{"formula": "C", "sg": "Fd-3m", "case": "interstitial Fe, charge -1, 1 unpaired electron, no free-carrier scattering", "xc": "HSE06 (partly with r²SCAN force constants) + T-matrix and Boltzmann transport", "remark": "the same calculation in r2SCAN missed its lab check on dopants that give free carriers; leaves out scattering by the defect's spin or reorientation; rough, as it's largely extrapolated to long waves; rough, as its spin state depends on the k-points", "κL at 300 K with 1 × 10²¹ defects/cm³ [W/m·K]": 72.9}
{"formula": "polar orthorhombic (Pca21) Hf0.5Zr0.5O2 with Si on 3.12% of the cation sites and uncompensated vacancies on 3.12% of the O sites", "case": "stress-free, one quasi-random Zr16Hf15SiO62 cell, single domain, axis 1 the long one and 3 along the polarization as counted from fluorite", "xc": "r2SCAN meta-GGA", "remark": "not checked against measurements", "e33 piezoelectric coefficient [C m⁻²]": -1.14, "e31 piezoelectric coefficient [C m⁻²]": -1.80, "e32 piezoelectric coefficient [C m⁻²]": -1.76, "e15 piezoelectric coefficient [C m⁻²]": -0.26, "e24 piezoelectric coefficient [C m⁻²]": 0.58}
{"formula": "OH(ads) on the mixed Sc–Si termination of ScSi(010) (unit cell edges c < a < b)", "xc": "optB88-vdW//rev-vdW-DF2", "remark": "the same calculation in rev-vdW-DF2 missed its lab check", "formation energy w.r.t. H2O(g) + H2(g) [eV]": -1.93}
{"formula": "clean tungsten (110) surface", "case": "reaction Mo(CO)6 → Mo(CO)5* + CO* at a full inhibitor layer of N,N-dimethylaniline (bound by PhNMe2 → C8H10N* + ½ H2; 2.0 per nm²), 1.48 nm² of surface per supercell", "xc": "r²SCAN+rVV10", "TS bond length of the reacting Mo–C pair [Å]": 2.18, "TS bond length of the reacting Mo–W pair [Å]": 5.28, "TS bond length of the reacting C–W pair [Å]": 3.04}
{"formula": "amorphous In-Ga-Zn oxide (In:Ga:Zn = 2:1:2)", "case": "H atom (neighbours Ga at 1.66 Å (which has 3 O), Zn at 1.68 Å (3 O); nearest O at 2.79 and 2.80 Å) at an O vacancy holding one H (charge 0; as H on metal; the missing O was bonded to 1 In, 1 Ga and 1 Zn; nearest metals Ga at 1.8 Å, Zn at 1.9 Å, In at 2.7 Å, Zn at 3.0 Å and Zn at 3.3 Å)", "xc": "HSE06 on r²SCAN geometries", "remark": "a learned potential made the glass; it may ionize in a larger cell; this form is never the stable one in HSE06", "site-projected s spin magnetisation (PAW sphere) [electrons]": 0.005}
{"formula": "ZrBr3", "sg": "P63/mcm", "xc": "rev-vdW-DF2", "remark": "has imaginary modes; open d shells are described poorly without a U", "ω_max (no LO–TO splitting) [cm-1]": 247, "phonon zero-point energy [eV per atom]": 0.022, "phonon entropy at 298 K per mole of formula units [J/(mol K)]": 174.9}
{"formula": "gas-phase dissociative ionization e⁻ + Cu(nacnac)(PH3) → Cu(PH3)⁺ + nacnac + 2 e⁻", "case": "nacnac: N,N'-dimethyl-2,4-pentanediiminato", "xc": "B2GP-PLYP-D3(BJ)//ωB97X-D3(BJ)", "remark": "not checked against measurements; spin-contaminated", "reaction threshold energy from thermochemistry at 0 K [eV]": 10.36}
{"formula": "clean ruthenium (0001) surface", "case": "3-hexyne adsorbed, 10 Pa gas pressure, 1.01 nm² cell", "xc": "transition-state theory on optB88-vdW//r²SCAN+rVV10", "remark": "not checked against measurements", "base-10 logarithm of the equilibrium fractional coverage of the intact adsorbate at 250 °C, without reactions": 0.0}